## Zr2ON2 in C2/m, (40-1) surface
DFT-r2SCAN results
γ_surf: 1.4 J m⁻²

## Li2CuAlP2 in P-4m2, (112) surface
DFT-r2SCAN results
γ_surf: 0.7 J m⁻²

## BSBr in Pca21, (210) surface
r2SCAN+rVV10 results
γ_surf: 0.2 J m⁻²

## MgRe2N4 in Pnnm, (401) surface
DFT-r2SCAN results
γ_surf: 2.2 J m⁻²

## Be3TaN3 in P-6m2, (11-20) surface
DFT-r2SCAN results
γ_surf: 2.7 J m⁻²

## lanthanum niobate in P21/c, (012) surface
DFT-r2SCAN results
γ_surf: 0.9 J m⁻²

## SrCo2Al9 in P6/mmm, (11-20) surface, no spin
DFT-r2SCAN results
γ_surf: 1.5 J m⁻²

## silver metaphosphate in P21/c, (201) surface
DFT-r2SCAN results
γ_surf: 0.3 J m⁻²

## YSn2Ge in Cmcm, (041) surface
DFT-r2SCAN results
γ_surf: 0.7 J m⁻²

## K8PdI6 in Fm-3m, (311) surface
r2SCAN+rVV10 results
γ_surf: 0.2 J m⁻²

## TiNb15Co16Ge12Si4 in Pm, (010) surface
DFT-r2SCAN results
γ_surf: 2.5 J m⁻²

## Ti3Fe2Co4GaGe2 in P3m1, (10-10) surface
DFT-r2SCAN results
γ_surf: 2.4 J m⁻²

## HfZr2S in P42/n, (121) surface
DFT-r2SCAN results
γ_surf: 1.6 J m⁻²

## Cs2NaTlF6 in Fm-3m, (100) surface
r2SCAN+rVV10 results
γ_surf: 0.5 J m⁻²

## Ca2PbSnTe4 in P4/mmm, (100) surface
r2SCAN+rVV10 results
γ_surf: 0.4 J m⁻²

## MgGa2I8 in C2/m, (310) surface
r2SCAN+rVV10 results
γ_surf: 0.1 J m⁻²

## Ni6RhZn3Ga2 in P1, (001) surface, NM calculation
DFT-r2SCAN results
γ_surf: 1.6 J m⁻²

## Sc4ZrN4 in C2/m, (101) surface
DFT-r2SCAN results
γ_surf: 1.5 J m⁻²

## RbCuZrS3 in Cmcm, (010) surface
DFT-r2SCAN results
γ_surf: 0.3 J m⁻²

## W3MoN6 in P21, (013) surface
DFT-r2SCAN results
γ_surf: 2.3 J m⁻²

## Mg2RhCuSb2 in I-42d, (102) surface
r2SCAN+rVV10 results
γ_surf: 1.2 J m⁻²

## BaZr2Ir3PtAl2 in P4/nmm, (001) surface
DFT-r2SCAN results
γ_surf: 0.2 J m⁻²

## SiHSeF in Pm, (010) surface
r2SCAN+rVV10 results
γ_surf: 0.3 J m⁻²

## SrSnS2 in R-3m, (10-14) surface
DFT-r2SCAN results
γ_surf: 0.2 J m⁻²